DFT results

hexagonal Gd2O2S in P-3m1, (11-20) surface, 3.8 Å film by GGA-PBEsol → magnetic moment per atom 2.8 Bohr magnetons per atom
NbSnPb in Cc by LAK (remark: doubtful: it includes the strain energy of another functional's geometry) → E_mix (ref. NbSn₂ and NbPb₂, both Fddd) 10.70 meV/atom
rock-salt GaTe in Fm3̄m, Co_Ga center, substituted fraction x = 1/16 by r²SCAN → cell parameter a 5.832 Å, average distance from the dopant site to its 6 nearest neighbors 2.662 Å, change in average atomic volume -1.677 %
Sc₂ZnAl(110) in P4/mmm, 9.3 Å thick layer by GGA-PBEsol → γ_surf 1.5 J m⁻²
Ga3AlP3As in Pmm2 by r²SCAN → calculated minimum direct band gap 1.801 eV
Ta3C2 in R-3m by r²SCAN → average volume per atom 13 Å^3/atom
Zn₃S₂Te in P3m1 by HISS → calculated minimum direct band gap 1.570 eV
BeAg₂SnS₄ in I4̄ by DFT-LDA → average electron effective mass 0.15 m0
RbAg₃Se₂ in P3̄m1, neutral Seᵢ center, 36-atom simulation cell by GGA-PBEsol (remark: doubtful) → total spin magnetic moment of the cell 0.203 Bohr magnetons, largest atomic spin magnetic moment 0.052 Bohr magnetons
Au₃In₄Sb₂(010) in Immm, 7.0 Å thick layer by r2SCAN+SOC (remark: doubtful: the cell's symmetry or starting geometry may have kept it from a lower structure) → work function 4.3 eV
LaCo₂BP in I4mm, neutral Va_Co center, 25-atom simulation cell by r2SCAN+rVV10 → density of states within about 0.4 eV of the Fermi energy 0.540 states/eV per atom
Ba₄Cu₈TeSe₇ in Pm by GGA-PBEsol → hole effective mass (harmonic mean over directions) 0.265 m0, E_mix (ref. BaCu₂Te₂ and BaCu₂Se₂, both Pnma) 13.77 meV/atom